{"compound": "TcReSr2O6", "space_group": "R-3", "system": "transition: Curie", "method": "r²SCAN linear response", "Curie-Weiss temperature from linear response [K]": -1046, "magnon bandwidth from linear-response theory [meV]": 304}
{"compound": "FeCaSi", "space_group": "P4/nmm", "system": "transition: Néel", "method": "r²SCAN linear response", "Curie-Weiss temperature from linear response [K]": -668, "magnon bandwidth from linear-response theory [meV]": 333, "linear-response magnon speed [km/s]": 103.6}
{"compound": "ferric oxide (Fe2O3)", "space_group": "Cmc21", "system": "transition: Néel", "method": "r²SCAN+U linear response", "Curie-Weiss temperature from linear response [K]": -1485, "lab value": "Fe2O3 (hematite, R-3c): Curie-Weiss temperature -2000 K"}
{"compound": "SnAuMn", "space_group": "F-43m", "system": "transition: Curie", "method": "PBE linear response", "Curie-Weiss temperature from linear response [K]": 897, "magnon bandwidth from linear-response theory [meV]": 137}
{"compound": "Mn2PtTe3I2", "space_group": "P-3m1", "system": "transition: Néel", "method": "r²SCAN linear response", "Curie-Weiss temperature from linear response [K]": -952}
{"compound": "CuNaOF", "space_group": "Pmmm", "method": "r²SCAN linear response", "Curie-Weiss temperature from linear response [K]": 7}
{"compound": "MnWI5", "space_group": "Ama2", "system": "transition: Néel", "method": "r²SCAN linear response", "Curie-Weiss temperature from linear response [K]": -350}
{"compound": "Cr2NaO4", "space_group": "C2/m", "system": "transition: Curie", "method": "r²SCAN linear response", "Curie-Weiss temperature from linear response [K]": 561, "magnon bandwidth from linear-response theory [meV]": 209}
{"compound": "NiAs-type MnSe", "space_group": "P63/mmc", "system": "transition: Néel", "method": "PBE+U linear response", "Curie-Weiss temperature from linear response [K]": -483, "magnon bandwidth from linear-response theory [meV]": 42, "linear-response magnon speed [km/s]": 20.1, "lab value": "MnSe (α, Fm-3m): Curie-Weiss temperature -361 K (magnetic susceptibility)"}
{"compound": "BaFeNS", "space_group": "Cmcm", "method": "r²SCAN linear response", "Curie-Weiss temperature from linear response [K]": -2436}
{"compound": "chalcopyrite FeAgSe2", "system": "transition: Néel", "method": "PBE+U linear response", "Curie-Weiss temperature from linear response [K]": -871, "magnon bandwidth from linear-response theory [meV]": 125, "linear-response magnon speed [km/s]": 50.7}
{"compound": "Fe7Sn", "space_group": "Im-3m", "system": "transition: Curie", "method": "PBE linear response", "Curie-Weiss temperature from linear response [K]": 1630, "magnon bandwidth from linear-response theory [meV]": 774}